First-principles data

the manganese iron germanide Mn2FeGe in #216 was studied in PBEsol (remark: doubtful), where its Debye temperature from elastic constants equals 549.8 K.
NiCu5Sn2 in Amm2 was studied in PBEsol, where its Debye temperature from elastic constants equals 302.4 K.
Within BEEF-vdW, the rubidium yttrium cesium sulfide RbY2CsS4 in #187 is found to have a Debye temperature from elastic constants of 277.9 K.
Within PBEsol, TiMo2Al in Ama2 is found to have a Debye temperature from elastic constants of 458.5 K.
PtZn3 in P-6m2 was studied in PBEsol, where its Debye temperature from elastic constants equals 274.1 K.
Within SevenNet-0 (machine-learned potential), the manganese vanadium sulfide MnV2S4 in #2 (remark: not the ground state) is found to have a Debye temperature from elastic constants of 412.2 K.
the Ca-Lu-Zn compound CaLuZn in #107 was studied in PBEsol, where its Debye temperature from elastic constants equals 234.5 K.
Within PBEsol, InYO2 in R-3m is found to have a Debye temperature from elastic constants of 329.9 K.
Rb5NaO2Te in #123 was studied in HISS, where its Debye temperature from elastic constants equals 155.0 K.
the scandium indium oxide Sc3InO6 in #164 was studied in PBEsol, where its Debye temperature from elastic constants equals 537.8 K.
Within PET-MAD-S 1.6 (machine-learned potential), the hafnium tantalum niobium sulfide Hf2TaNb5S12 in #1 is found to have a Debye temperature from elastic constants of 339.7 K.
the W-Mo-Ru compound WMoRu2 in #123 was studied in PBEsol, where its Debye temperature from elastic constants equals 421.1 K.
Within PBEsol, the Zr-Mo-Au compound Zr2MoAu in #225 is found to have a Debye temperature from elastic constants of 281.4 K.
the zirconium gallium sulfide Zr2GaS4 in #10 was studied in PBEsol, where its Debye temperature from elastic constants equals 287.6 K.
Hg4STeSe2 in #8 was studied in SG4, where its Debye temperature from elastic constants equals 137.9 K.
the magnesium indium selenide Mg3In2Se6 in #146 was studied in r²SCAN, where its Debye temperature from elastic constants equals 209.9 K.
the hafnium aluminum carbide HfAlC2 in #123 was studied in LDA, where its Debye temperature from elastic constants equals 552.6 K.
Within PBEsol, the V-Ag-Zn compound VAgZn2 in #123 is found to have a Debye temperature from elastic constants of 334.9 K.
Within PBEsol, PtAg3 in P4/mmm is found to have a Debye temperature from elastic constants of 239.6 K.
Lu4PAsBiSb in P2/m was studied in PBEsol, where its Debye temperature from elastic constants equals 249.2 K.
Ti2ZnGa in I4/mmm was studied in PBEsol, where its Debye temperature from elastic constants equals 410.5 K.
the cesium lutetium oxide CsLuO2 in #194 was studied in PBEsol, where its Debye temperature from elastic constants equals 311.9 K.
the sodium silver titanium fluoride Na2AgTiF7 in #8 was studied in PBEsol, where its Debye temperature from elastic constants equals 246.0 K.
Within PBEsol, CaSnO3 in Cmcm is found to have a Debye temperature from elastic constants of 514.6 K.
GeSiS2Se2 in #5 was studied in LDA, where its Debye temperature from elastic constants equals 236.5 K.
Within MACE-MPA-0 (machine-learned potential), Y4Te3Se4 in #12 is found to have a Debye temperature from elastic constants of 208.2 K.
Within PBEsol, the scandium indium aluminum nitride ScInAl2N4 in #115 is found to have a Debye temperature from elastic constants of 558.9 K.
Within PBEsol, the Au-Ag-Sn compound AuAg2Sn in #119 is found to have a Debye temperature from elastic constants of 169.1 K.
the Mg-Ni-Pt-Pd compound Mg6NiPtPd4 in #139 was studied in BEEF-vdW, where its Debye temperature from elastic constants equals 253.3 K.
the cobalt bismuth sulfide CoBiS in #31 was studied in LDA, where its Debye temperature from elastic constants equals 336.6 K.
Within PBEsol, NaGaSbH in #156 is found to have a Debye temperature from elastic constants of 248.1 K.
Al4PAsSb2 in #25 was studied in SevenNet-l3i5 (machine-learned potential), where its Debye temperature from elastic constants equals 300.9 K.